| formula | space group | system | functional | remark | result |
|---|---|---|---|---|---|
| MoSeS (molybdenum sulfide selenide) | P6̄m2 | under biaxial strain of -0.75% in the (0001) plane | PBE+D3(BJ) | - | volume 18.2 Å³ per atom |
| TaWP₂Cl₂ | P6̄m2 | - | PBE+D3(BJ) | doubtful: the k-mesh, or the interpolation on it, may be too coarse | density of states within about 0.2 eV of the Fermi level 0.526 states/eV per atom |
| Sn4Si4C5Ge3 | Pm | -2.25% biaxial strain in the (100) plane | r2SCAN+rVV10 | - | density of states within about 0.4 eV of the Fermi level 0.132 states/eV per atom |
| PtCoB2 | I-4m2 | on the lattice of FeCoB2 | r2SCAN | - | density of states within about 0.2 eV of the Fermi level 0.247 states/eV per atom |
| Y₂SnSiO₇ | Cm | - | MACE-MPA-0 (machine-learned potential) | - | bulk modulus 98 GPa |
| Co₂Ni₂PtSi₃ | Pm | - | revPBE | - | density of states within about 0.2 eV of the Fermi level 0.672 states/eV per atom; spin polarisation near the Fermi level -17.58 %; largest spin moment on one atom 0.872 μB |
| Ti2MoAlC2 | P63mc | - | LDA | - | density of states within about 0.4 eV of the Fermi level 0.353 states/eV per atom |
| TlCoAlF₆ | P321 | - | r2SCAN | - | net magnetic moment 0.33 μB per atom |